DFT results

GeN3Ti4(10-13) (No. 194) / DFT-r2SCAN (remark: on the TiGeN side of (10−13), nearest to Ti) / energy of H2's fragments side by side in r2SCAN -2.64 eV
AlGd(010) (No. 63) / DFT-r2SCAN / energy of H2's fragments side by side in r2SCAN -1.25 eV / adsorption energy of whole H2 in r2SCAN -0.18 eV
ordered Cu3Ga0.5Al0.5(111) (No. 225) / DFT-r2SCAN (remark: on the Cu3Al side of (111), nearest to Al and Cu) / energy of H2's fragments side by side in r2SCAN -0.04 eV
AgCuS(130) (No. 63) / DFT-r2SCAN (remark: on (130), nearest to Cu and S) / energy of H2's fragments side by side in r2SCAN 0.70 eV